Computed values

formula & symmetry & method & mean atomic volume [A^3/atom] \\
\hline
orthorhombic Lu$_{5}$Fe$_{2}$C$_{7}$ & Cmmm & DFT (PBE) & 12.8 \\
monoclinic CsLiH$_{2}$O$_{2}$ & Pm & DFT (PBEsol) & 15.1 \\